Calculated properties

formula  space group  method  bulk modulus K [GPa]
ordered Hf$_{0.8}$Zr$_{0.2}$S$_{0.2}$Se$_{1.8}$  Cm  PET-MAD-S 1.6+D3(BJ) (machine-learned potential)  34
ZrNb$_5$Au$_2$  P$\bar{4}$m2  MACE-MPA-0 (machine-learned potential)  154
LaPd$_4$In$_2$  I4/mmm  MACE-MPA-0 (machine-learned potential)  96
ordered AlTa$_{0.5}$Nb$_{0.5}$O$_4$  Cm  SevenNet-l3i5 (machine-learned potential)  176